{"compound": "tetragonal SnWO5", "space_group": "#107", "method": "LDA", "remark": "doubtful", "direction-averaged hole mass m_h (harmonic mean) [m0]": 1.483}